DFT results

[DFT-r2SCAN] As₂PdSr [Cmcm, orthorhombic]: absorption cross section per unit volume of a small sphere in water from 400 to 700 nm = 26 μm²/μm³, absorption cross section per unit volume of a small sphere in water from 700 to 1350 nm = 7.0 μm²/μm³
[DFT-r2SCAN] Ca2MgBiN [P4/mmm]: ΔH_f = -1.02 eV/atom